[r2SCAN+rVV10] WRh₃As₅ (space group #187): average volume per atom = 18.0 Å³ per atom
[r²SCAN] Ca₂TbCr₃Te₄ (space group #99): average volume per atom = 26.7 Å³ per atom
[r²SCAN] Mn₉Ga₄Al₃ (space group #123): average volume per atom = 14.0 Å³ per atom
[r²SCAN] LaTiVO₆ (space group #2), ISPIN = 1: average volume per atom = 12.8 Å³ per atom
[r²SCAN] Li4Nb4WMo4B27 (space group P31m): average volume per atom = 8.7 Å³ per atom
[r2SCAN+U+rVV10] NaFeBr4 (space group P212121): average volume per atom = 30.0 Å³ per atom
[r²SCAN] InAlSi2S6 (space group I4/mcm): average volume per atom = 26.7 Å³ per atom
[r2SCAN+rVV10] BiGeNbSe6 (space group P-31m): average volume per atom = 28.3 Å³ per atom